formula; space group; system; theory; result; experiment
GePb; F-43m; -; MS2; "density of states N(E) averaged over approximately E_F ± 0.2 eV 0.168 states/eV per atom; ⟨v_F⟩ 8.171 10⁵ m/s"; -
rock-salt InSb; Fm-3m; -1% uniaxial strain along [111]; GGA-PBEsol; "cell length a 6.037 Å; D_calc 7.141 g/cm^3; ⟨d_NN⟩ 3.019 Å; d_min(In–first shell) 3.019 Å; longest center-to-vertex distance in the In coordination polyhedron 3.019 Å; mean ε_trans 0.464 %"; unstrained InSb (zincblende, F-43m): density = 5780 kg/m³, or 5.78 g/cm³ (298 K)